Within DFT (PBEsol), the Si-terminated fluorite CoSi2(111) / 7 atomic planes of Ta-terminated rock-salt TaN(111) / Si-terminated fluorite CoSi2(111) junction (written from the bottom layer up, lattice-matched with 9:13:9 surface cells, strains up to 0.4%, close-packed rows misoriented by 14° at the lower interface and 14° at the upper, upper lead in the same crystal orientation as the lower) (remark: the same calculation in r2SCAN missed its lab check; an idealized interface; a lower structure may exist) is found to have a work of adhesion, TaN and upper CoSi2 of 3.62 J m-2.
the bcc W(110) / δ-Ni2Si(010) junction (stacking from bottom to top, 9:2 coincidence cell, strain ≤ 2.1%, close-packed rows rotated by 6° from one crystal to the next) was studied in RPBE (remark: the same calculation in r2SCAN missed its lab check; an idealized interface), where its work of adhesion between the lower W and the upper Ni2Si equals 3.76 J m-2.
Within RPBE, the Si-terminated fluorite NiSi2(111) / 4 atomic planes of hcp Ru(0001) / Si-terminated fluorite NiSi2(111) junction (written from the bottom layer up, lattice-matched with 7:13:7 surface cells, strains up to 2.2%, close-packed rows misoriented by 5° at the lower interface and 5° at the upper, upper lead in the same crystal orientation as the lower) (remark: the same calculation in r2SCAN missed its lab check; an idealized interface) is found to have an adhesion energy Wad between the Ru film and the top NiSi2 of 2.97 J m-2.
Within r2SCAN meta-GGA, the hcp Os(0001) / bcc W(110) junction (listed from the bottom up, matched at 15:14 surface cells, strained by up to 1%, each crystal's close-packed rows turned from the last one's by 11°) (remark: this method missed its lab check; an idealized interface) is found to have a work of adhesion between lower osmium and upper tungsten of 5.59 J m-2.
the MnP-type NiSi(010) / 4 atomic planes of bcc Mo(110) / MnP-type NiSi(010) junction (listed from the bottom up, matched at 3:13:3 surface cells, strained by up to 3.3%, each crystal's close-packed rows turned from the last one's by 1° then 1°) was studied in r2SCAN meta-GGA (remark: this method missed its lab check; an idealized interface; a lower structure may exist), where its adhesion energy Wad between the Mo film and the top NiSi equals 3.98 J m-2.
the coincidence interface of Ir(111) with bcc Ta(110) (commensurate 6:5 supercell, rotated 19.5°, with Ta strained 0.8%/-1.3%) was studied in DFT (PBEsol) (remark: the same calculation in r2SCAN missed its lab check; an idealized interface), where its work of adhesion equals 5.75 J m-2.
Within r2SCAN meta-GGA, the C11b MoSi2(110) / CsCl-type RhAl(110) junction (stacking from bottom to top, 8:11 coincidence cell, strain ≤ 2.2%, close-packed rows rotated by 13° from one crystal to the next) (remark: this method missed its lab check; an idealized interface) is found to have a work of adhesion between MoSi2 (bottom) and RhAl (top) of 2.79 J m-2.
Within r2SCAN meta-GGA, the fcc Cu(111) / bcc W(110) junction (stacking from bottom to top, 9:7 coincidence cell, strain ≤ 1.3%, close-packed rows rotated by 7° from one crystal to the next) (remark: this method missed its lab check; an idealized interface) is found to have a work of adhesion between lower copper and upper tungsten of 3.84 J m-2.
the RhAl(110) (CsCl-type) / TaN(111) (rock-salt, 7 atomic layers, N-terminated) / RhAl(110) (CsCl-type) stack (lowest layer named first, shared in-plane supercell holding 8:12:8 surface cells, peak strain 2.9%, angle between close-packed rows across the lower interface 7°, across the upper 7°) was studied in DFT (PBEsol) (remark: the same calculation in r2SCAN missed its lab check; an idealized interface; a layer is distorted or partly rebuilt), where its work of adhesion, TaN and upper RhAl equals 1.45 J m-2.
the coincidence interface of NiAl(110) with Si-terminated 3C-SiC(111) (near-coincidence 10:14 cell, rotated through 10.9°, SiC layer under 1.4% and -0.6% in-plane strain) was studied in r2SCAN+rVV10 (remark: the same calculation in r2SCAN missed its lab check; an idealized interface; its electronic or magnetic state is unsure), where its work of adhesion equals 3.48 J m-2 and its work of separation along the original interface plane, each face keeping its interfacial atoms equals 3.48 J m-2.
Within DFT (PBEsol), the Al-terminated θ-CuAl2(110) / 7 atomic planes of N-terminated rock-salt TaN(111) / Al-terminated θ-CuAl2(110) junction (lowest layer named first, shared in-plane supercell holding 3:7:3 surface cells, peak strain 2.1%, angle between close-packed rows across the lower interface 17°, across the upper 17°) (remark: the same calculation in r2SCAN missed its lab check; an idealized interface) is found to have a work of adhesion, TaN and upper CuAl2 of 1.03 J m-2.
the bcc Mo(110) / D513 Ni2Al3(11-20) junction (stacking from bottom to top, 9:2 coincidence cell, strain ≤ 1.9%, close-packed rows rotated by 12° from one crystal to the next) was studied in RPBE (remark: the same calculation in r2SCAN missed its lab check; an idealized interface), where its work of adhesion between the lower Mo and the upper Ni2Al3 equals 3.12 J m-2.
Within RPBE, the Ir2Si-terminated MnP-type IrSi(101) / 4 atomic planes of hcp Ru(0001) / Ir2Si-terminated MnP-type IrSi(101) junction (stack order bottom-up, domain matching of 3:12:3 surface cells, strains within 2.8%, close-packed directions coincident, electrodes aligned) (remark: the same calculation in r2SCAN missed its lab check; an idealized interface; a lower structure may exist) is found to have an adhesion energy Wad between the Ru film and the top IrSi of 3.12 J m-2.
Within DFT (PBEsol), the fcc Ir(111) / CsCl-type IrAl(110) junction (listed from the bottom up, matched at 15:8 surface cells, strained by up to 1.9%, close-packed rows parallel) (remark: the same calculation in r2SCAN missed its lab check; an idealized interface) is found to have a work of adhesion between the lower Ir and the upper IrAl of 4.33 J m-2.
Within RPBE, the bcc W(110) / 4 atomic planes of bcc Ta(110) / fcc Cu(111) junction (lowest layer named first, shared in-plane supercell holding 7:7:9 surface cells, peak strain 3.8%, angle between close-packed rows across the lower interface 0°, across the upper 6°) (remark: the same calculation in r2SCAN missed its lab check; an idealized interface) is found to have a work of adhesion (between the lower W and the Ta) of 5.64 J/m² and an adhesion energy of the Ta/upper Cu interface of 2.90 J m-2.
the bcc Mo(001) / Si-terminated C11b MoSi2(001) junction (listed from the bottom up, strained by up to 0.8%, close-packed rows parallel) was studied in r2SCAN meta-GGA (remark: this method missed its lab check; an idealized interface; it has moments that may be an artifact), where its work of adhesion between the lower Mo and the upper MoSi2 equals 5.33 J m-2.
the Ta-terminated rock-salt TaN(111)/fcc Rh(111) interface (stacking from bottom to top, 3:4 coincidence cell, strain ≤ 0.1%, close-packed rows rotated by 30° from one crystal to the next) was studied in r2SCAN meta-GGA (remark: this method missed its lab check; an idealized interface; it has moments that may be an artifact), where its Wad (Rh on TaN) equals 5.92 J m-2.
the N-terminated rock-salt TiN(111) / L12 Al3Sc(111) junction (stacking listed from the bottom, 4:1 coincidence supercell, up to 1.8% strain, close-packed rows aligned) was studied in DFT (PBEsol) (remark: the same calculation in r2SCAN missed its lab check; an idealized interface), where its work of adhesion between TiN (bottom) and Al3Sc (top) equals 5.06 J m-2.
the fcc Au(111) / bcc Mo(110) junction (stacking listed from the bottom, 14:15 coincidence supercell, up to 1% strain, close-packed rows aligned) was studied in RPBE (remark: the same calculation in r2SCAN missed its lab check; an idealized interface), where its work of adhesion between lower gold and upper molybdenum equals 2.46 J m-2.
Within DFT (PBEsol), the fcc Ir(111) / Ti-terminated C49 TiSi2(010) junction (stacking from bottom to top, 12:6 coincidence cell, strain ≤ 2.1%, close-packed rows rotated by 14° from one crystal to the next) (remark: the same calculation in r2SCAN missed its lab check; an idealized interface) is found to have a work of adhesion between the lower Ir and the upper TiSi2 of 4.50 J m-2.
the (111) fcc Rh/(0001) C40 NbSi2 heterojunction (stacking listed from the bottom, 3:1 coincidence supercell, up to 1.5% strain, close-packed rows aligned) was studied in r2SCAN meta-GGA (remark: this method missed its lab check; an idealized interface; it has moments that may be an artifact), where its work of adhesion between the lower Rh and the upper NbSi2 equals 5.05 J m-2.
the CsCl-type NiAl(110) / CsCl-type RhAl(110) junction (listed bottom to top, strain ≤ 2%, close-packed rows parallel) was studied in r2SCAN meta-GGA (remark: this method missed its lab check; an idealized interface), where its work of adhesion between NiAl (bottom) and RhAl (top) equals 3.72 J m-2.
the fcc Rh(001) / 4 atomic planes of rock-salt TiN(001) / fcc Rh(001) junction (lowest layer named first, shared in-plane supercell holding 5:4:5 surface cells, peak strain 0.3%, angle between close-packed rows across the lower interface 27°, across the upper 27°) was studied in RPBE (remark: the same calculation in r2SCAN missed its lab check; an idealized interface), where its Wad between the TiN and the upper Rh equals 1.52 J m-2.
Within r2SCAN+rVV10, the bcc Mo(110) / one sheet of graphene / bcc W(110) junction (listed from the bottom up, matched at 8:11:8 surface cells, strained by up to 2.3%, each crystal's close-packed rows turned from the last one's by 11° then 11°, taking the sheet's zigzag rows) (remark: the same calculation in r2SCAN missed its lab check; an idealized interface; a layer is distorted or partly rebuilt) is found to have a work of adhesion (between the lower Mo and the graphene) of 1.48 J/m² and a work of adhesion (between the graphene and the upper W) of 1.18 J/m².
Within RPBE, the fcc Rh(111) / 7 atomic planes of Ta-terminated rock-salt TaN(111) / fcc Cu(111) junction (lowest layer named first, shared in-plane supercell holding 12:9:13 surface cells, peak strain 1.2%, angle between close-packed rows across the lower interface 30°, across the upper 14°) (remark: the same calculation in r2SCAN missed its lab check; an idealized interface; a layer is distorted or partly rebuilt; a lower structure may exist) is found to have a Dupré work of adhesion WA between TaN and the Rh beneath it of 5.10 J m-2 and a Wad between the TaN and the upper Cu of 3.28 J m-2.
the fcc-Rh(111)/bcc-W(110) (7 ML)/fcc-Rh(111) junction (lowest layer named first, shared in-plane supercell holding 6:5:6 surface cells, peak strain 2.6%, angle between close-packed rows across the lower interface 19°, across the upper 19°, metal on the two sides in twinned orientations) was studied in DFT (PBEsol) (remark: the same calculation in r2SCAN missed its lab check; an idealized interface), where its adhesion energy of the W/upper Rh interface equals 5.50 J m-2.
Within r2SCAN meta-GGA, the C11b WSi2(110) / 7 atomic planes of N-terminated rock-salt TaN(111) / C11b WSi2(110) junction (listed from the bottom up, matched at 3:7:3 surface cells, strained by up to 3.4%, each crystal's close-packed rows turned from the last one's by 19° then 19°) (remark: this method missed its lab check; an idealized interface; a layer is distorted or partly rebuilt; a lower structure may exist) is found to have a work of adhesion (between the lower WSi2 and the TaN) of 2.56 J/m² and a work of adhesion, TaN and upper WSi2 of 1.25 J m-2.
Within RPBE, the Mo (bcc)/OsAl (CsCl prototype) junction with both layers (110)-oriented (stacking listed from the bottom, 4:2 coincidence supercell, up to 2.6% strain, close-packed rows aligned) (remark: the same calculation in r2SCAN missed its lab check; an idealized interface) is found to have a work of adhesion between the lower Mo and the upper OsAl of 5.03 J m-2.
the CsCl-type RhAl(110) / Si-terminated fluorite NiSi2(111) junction (listed from the bottom up, strained by up to 1.4%, each crystal's close-packed rows turned from the last one's by 9°) was studied in r2SCAN meta-GGA (remark: this method missed its lab check; an idealized interface), where its work of adhesion between RhAl (bottom) and NiSi2 (top) equals 2.25 J m-2.
the hcp/bcc Os(0001)/Mo(110) heterointerface (stacking from bottom to top, 15:14 coincidence cell, strain ≤ 0.7%, close-packed rows rotated by 11° from one crystal to the next) was studied in r2SCAN meta-GGA (remark: this method missed its lab check; an idealized interface), where its work of adhesion between lower osmium and upper molybdenum equals 5.21 J m-2.
Within r2SCAN meta-GGA, the Ir(111) (A1)/RuAl(110) (CsCl prototype) heterojunction (stacking listed from the bottom, 15:8 coincidence supercell, up to 1.7% strain, close-packed rows aligned) (remark: this method missed its lab check; an idealized interface; it has moments that may be an artifact) is found to have a work of adhesion between the lower Ir and the upper RuAl of 4.76 J m-2.
the C54 TiSi2(001) / 7 atomic planes of N-terminated rock-salt TiN(111) / C54 TiSi2(001) junction (listed from the bottom up, matched at 3:7:3 surface cells, strained by up to 3%, each crystal's close-packed rows turned from the last one's by 18° then 18°, with a the shortest axis and c the longest) was studied in RPBE (remark: the same calculation in r2SCAN missed its lab check; an idealized interface), where its work of adhesion, TiN and upper TiSi2 equals 2.08 J m-2.